Computed values

formula & symmetry & functional & remark & result \\
\hline
orthorhombic Cr$_2$MgO$_5$ & Cmcm, orthorhombic & DFT-r2SCAN & - & wavenumber of the lowest-lying optical phonon at the Brillouin zone centre (negative if imaginary) 93.44 cm^-1 \\
tetragonal PtIrCaSi$_2$ & I$\bar{4}$m2, tetragonal & DFT-PBEsol & without LO-TO splitting & highest phonon wavenumber at q = 0 (without LO–TO splitting) 477 cm^-1 \\
KRbI2O6 & Pm & DFT-HSE06 & doubtful: it includes the strain energy of another functional's geometry & energy of mixing ΔE$_{mix}$ (reference states: RbIO$_3$ and KIO$_3$, both in space group Pmn21) 0.951 meV/atom \\
tetragonal Hg$_4$SnSe$_5$ & I$\bar{4}$, tetragonal & r2SCAN+SOC & - & electron effective mass 0.98 m0 \\